LaYAl2O6 in Imm2
functional: DFT (PBEsol)
cell parameter a: 5.296 Å
b: 7.480 Å
c lattice constant: 5.321 Å
volumetric mass density: 5.953 g/cc
mean nearest-neighbour (NN) spacing: 1.983 Å
shortest center-to-vertex distance in the La coordination polyhedron: 2.343 Å

Re3Ir5 in Pmm2
functional: revPBE
N(E) within ~0.2 eV of E_F: 0.710 states/eV per atom